Formula, Case, Method, Remark, "Change in transition-state energy from the clean surface, with both energies relative to the gas [eV]"
the reaction H2O* + Cl* → HCl* + OH* on Ru(0001) precovered with 5.9 Cl per nm², 1.02 nm² cell, optB88-vdW//rev-vdW-DF2, the same calculation in rev-vdW-DF2 missed its lab check on clean surfaces' barriers; the clean surface's value is doubtful, 0.31
HCOOH(ads) → HCO(ads) + OH(ads) on Mo(321) at an acac precoverage of 1.8 nm⁻², "1.67 nm² cell, acac: acetylacetonate", rev-vdW-DF2, this method missed its lab check on clean surfaces' barriers; the layer has a lower arrangement that the search missed; the clean surface's cell may differ in width, 0.03